First-principles data

Calculations on NaInS2 (P3m1) with HSEsol (remark: doubtful) yield a hole mass (harmonic mean over directions) of 0.666 m_e.
Calculations on Sr4S3Se (Pm-3m) with SCAN+rVV10 yield a hole mass (harmonic mean over directions) of 0.518 m_e.
Calculations on GaPOS3 (P1) with mTASK (remark: doubtful) yield a hole mass (harmonic mean over directions) of 1.616 m_e.
Calculations on K2NaP (F-43m) with GGA-PBEsol yield a hole mass (harmonic mean over directions) of 0.434 m_e, a shear modulus (Hill average) of 8.33 GPa, a Young's modulus (Hill average) of 22.01 GPa, an elastic constant C11 of 29.78 GPa and an elastic constant C12 of 15.84 GPa.
Calculations on KIBr₂ (R3̄m) with TASK (remark: doubtful) yield a hole mass (harmonic mean over directions) of 2.292 m_e.
With LDA+U, we obtain for TiCdCu₂S₂Se₂ (Fmm2) a hole mass (harmonic mean over directions) of 0.767 m_e.
With TM, we obtain for ZnMgC₄N₄S₄ (I4̄) (remark: doubtful: it relaxed to a cell whose proportions differ from the given one's by over 8%) a hole mass (harmonic mean over directions) of 8.298 m_e.
Calculations on HgCdBe₂Te₄ (I4̄) with GGA-PBEsol yield a hole mass (harmonic mean over directions) of 0.291 m_e, a shear modulus (Hill average) of 24.20 GPa, a Young's modulus (Hill average) of 62.54 GPa, an elastic constant C11 of 74.18 GPa and an elastic constant C12 of 40.50 GPa.
With r²SCAN, we obtain for In4GaN5 (Immm) a hole mass (harmonic mean over directions) of 0.575 m_e.
Calculations on Zn₄BeS₄Te (R3m) with r²SCAN yield a hole mass (harmonic mean over directions) of 0.323 m_e.
With HISS, we obtain for AlGa₃N₂P₂ (Amm2) a hole mass (harmonic mean over directions) of 0.328 m_e.
Calculations on AgKTe (P4/nmm) with r²SCAN yield a hole mass (harmonic mean over directions) of 0.421 m_e.
With mBEEF, we obtain for AlInBeSe₂S₂ (C2) (remark: doubtful) a hole mass (harmonic mean over directions) of 0.718 m_e.
Calculations on PbSrLi₂Sb₂ (P3̄m1) with PBEsol+D3(BJ) yield a hole mass (harmonic mean over directions) of 0.207 m_e and a median energy of the optical transitions of 1.672 eV.
Calculations on AlGaNa₂O₄ (I4̄) with GGA-PBEsol (remark: doubtful) yield a hole mass (harmonic mean over directions) of 2.860 m_e.
Calculations on Ag3VTe4 (P-43m) with GGA-PBEsol yield a hole mass (harmonic mean over directions) of 0.415 m_e, a shear modulus (Hill average) of 8.48 GPa, a Young's modulus (Hill average) of 22.48 GPa, an elastic constant C11 of 38.22 GPa and an elastic constant C12 of 13.14 GPa.